Compound	Symmetry	System	Method	Remark	Result
gallium nitride	-	Fe-H pair (Fe_Ga–H_i), charge 0, Cs symmetry, local vibrational mode: the 3rd highest of 4, a bend or wag of H across its bond to N	RPBE at r²SCAN's lattice	-	harmonic vibrational wavenumber 856 1/cm
gaseous MoFCl2	-	name: dichlorofluoromolybdenum	binary-encounter-Bethe (BEB) theory on Hartree-Fock orbitals with an ωB97M-V threshold	not checked against measurements; Hartree-Fock's electronic state may differ from DFT's	electron collisional ionisation rate coefficient in a Maxwellian plasma with kT_e = 2 eV 1.6e-16 m³/s; electron collisional ionisation rate coefficient in a Maxwellian plasma with kT_e = 3 eV 1.6e-15 m³/s; electron collisional ionisation rate coefficient in a Maxwellian plasma with kT_e = 5 eV 1.2e-14 m³/s; electron collisional ionisation rate coefficient in a Maxwellian plasma with kT_e = 10 eV 6.8e-14 m³/s
Ga dangling bond (backed by three N) with added H near the interface of SiO2 on the polar faces of GaN	-	distance from interface 1 0.7 Å, within GaN, (0001) Ga-face in contact with SiO2	HISS	one site in one model; a lower structure may be missing; not checked against measurements	energy required to remove the H atom to a free neutral atom at fixed defect charge 0 3.46 eV; H binding energy relative to the gas-phase atom (positive when bound, EF midway between the VBM and CBM of GaN) 2.01 eV; binding energy with respect to free atomic hydrogen for a Fermi level at the GaN conduction-band edge (positive means favourable) 3.46 eV
quartz (silica)	No. 154	N-H pair (N_O–H_i), charge +1, spin 1/2, about C1 symmetry, nucleus: N with 1 H at 1.03 Å and 2 Si at 1.80 to 1.81 Å, part of the defect and with the most spin	r²SCAN on HSE06 geometries	-	¹⁴N quadrupole coupling constant e²qQ/h 3.71 MHz; net spin within the atom's Voronoi cell 0.785 electrons
amorphous Al2O3 with an amorphous HfO2 overlayer	-	mean line of the regular Hf atoms inside the amorphous HfO2 in a stack	PBEsol on HSE06 geometries	one small model of the interface; the frozen core made Hf's shifts 21% too large in test molecules	site-to-site standard deviation of the initial-state Hf 4f binding energy shift 0.24 eV
β-Si3N4	P63/m	Ti on Si's site, net spin 1 μB at charge -1 and 2 μB at charge -2	DD-r²SCAN + one-dimensional multiphonon theory with HSE06 coupling	other routes probably dominate; depends on where the coupling is taken; such values missed their lab check badly, and real capture can be far faster	direct multiphonon-emission cross section for conduction-band electron capture at 300 K, q = -1 2.2e-20 cm²
gaseous Te(SiH3)Cl	-	name: chloro(silyl)tellurium	binary-encounter-Bethe (BEB) theory on Hartree-Fock orbitals with an ωB97M-V threshold	not checked against measurements	electron-impact total ionization cross section (TICS) at 10 eV 0.399 Å²; electron-impact total ionization cross section (TICS) at 12 eV 1.17 Å²; electron-impact total ionization cross section (TICS) at 15 eV 2.92 Å²; electron-impact total ionization cross section (TICS) at 20 eV 6.13 Å²; electron-impact total ionization cross section (TICS) at 30 eV 10.0 Å²; electron-impact total ionization cross section (TICS) at 50 eV 12.5 Å²
amorphous HfO2	-	one N2 molecule, at one cell's lowest site, centred 1.87 Å from the nearest atom of the undisturbed glass, closest contact N to O 2.36 Å	r²SCAN+rVV10	not checked against measurements; a learned potential made the glass; bonds of the glass change; for the intact gas, which may also react with the glass	incorporation energy relative to the isolated gas species (negative if bound) 1.18 eV; zero-point vibrational energy (ZPVE) correction to the solution energy 0.08 eV
a-InGaZnO4 (cooling rate 3 K/ps)	-	Ga atom (with a share of the trapped electrons; neighbours O at 1.90, 1.91 and 1.93 Å; nearest metal Zn at 2.38 Å; 2.76 Å from the defect) at interstitial H (charge -1; as a hydroxyl; nearest metals Zn at 2.5 Å, Ga at 2.7 Å, Ga at 2.8 Å, Zn at 2.8 Å and In at 2.9 Å)	r²SCAN	not checked against measurements; a learned potential made the glass; metals trap two of the electrons, and in HSE06 such forms are almost never as stable as charge +1; without the cell's charged background, about 0.2 eV higher per unit of positive charge; with the core hole its sign may differ	Ga 1s binding energy shift in the initial-state approximation, relative to the Ga mean in the pristine film -0.15 eV; initial-state contribution to the Ga 1s binding energy shift, referenced to the same atom with no defect present 0.18 eV
gaseous GaCl3(AsH3)	-	name: (arsine)trichlorogallium	ωB97X-D3(BJ)	-	ZPVE 0.791 eV; min. harmonic vib. freq. 54 1/cm; highest harmonic frequency ω_max 2371 1/cm
Hdmap adsorbed on Al-terminated θ-CuAl2(001)	-	Hdmap: 1-dimethylamino-2-propanol	optB88-vdW//rev-vdW-DF2	the same calculation in rev-vdW-DF2 missed its lab check	adsorption energy (negative values indicate binding) -1.34 eV; formation energy referenced to gas-phase CH4, H2O, NH3 and H2 3.14 eV
bare Co(0001)	-	ordered monolayer of the carboxylic acid C3H6O2 (R-COOH → RCOO* + ½ H2, R = ethyl)	r²SCAN+rVV10 on rev-vdW-DF2 geometries	this kind of calculation missed its lab check	SAM packing density with the lowest energy per adsorbate (3.81 vs 4.76 vs 5.44) 4.76 molecules/nm²
gas-phase ion-pair dissociation e⁻ + GaFCl2 → GaCl2⁺ + F⁻ + e⁻	-	-	r²SCAN-D4//ωB97X-D3(BJ)	not checked against measurements	0 K thermochemical threshold energy 10.09 eV
aqueous cleavage of the Si-Si bond of SiH2(OH)-SiH2CH3 (a cluster model of carbon-doped silicon) by HF	-	3 additional explicit water molecules, 1 M etchant, associative mechanism	ωB97M-V/C-PCM//B3LYP-D4	this method missed its lab check	ΔGRC relative to isolated reactants (T = 25 °C) 23.0 kJ mol⁻¹; Gibbs free energy change for forming the intermediate adduct from the separated reactants at 25 °C 71.6 kJ mol⁻¹; G_rel(TS2) for Si-Si scission and H transfer (T = 25 °C, isolated reactants = 0) 112.0 kJ mol⁻¹; free energy of the product complex with respect to the isolated reactants at 25 °C -107.5 kJ mol⁻¹
thermal ALD of MoSi2 on the Si-terminated (112) face of MoSi2 in its tetragonal structure (MoOCl4 pulse then Si3H8 pulse)	-	doses: 10 Pa for 2 s then 100 Pa for 10 s, with 5 s purges	a mean-field microkinetic model on RPBE//rev-vdW-DF2 (worse than guessing on published processes)	this model missed its lab check; some by-products' volatility is assumed; saturation is unsure, as dense layers rebuild the surface; etching; that may be false, as this functional puts deposition too far uphill; the amount may depend on the film's assumed reach; etching may be this functional's error	net Mo GPC at 300 °C -5.0 atoms/nm²; net Si GPC at 300 °C -10 atoms/nm²; net Mo GPC at 400 °C -5.0 atoms/nm²; net Si GPC at 400 °C -10 atoms/nm²
monoclinic zirconia	No. 14	Mg-vacancy pair (Mg_Zr–V_O), charge 0, on the O site with 3 Zr at 2.05 to 2.16 Å, atom: Mg with 6 O at 2.03 to 2.28 Å, part of the defect	r²SCAN ΔSCF	such values missed their lab check, which had only other elements; the frozen core may make Mg's shifts 10 to 20% too large	Mg 2p binding energy minus that of magnesium substituting for zirconium in charge state -2 0.39 eV; initial-state term of ΔEB(Mg 2p) (reference: Mg on the Zr site, defect charge -2) 0.42 eV; final-state screening term in ΔEB(Mg 2p) relative to Mg_Zr(q = -2) -0.03 eV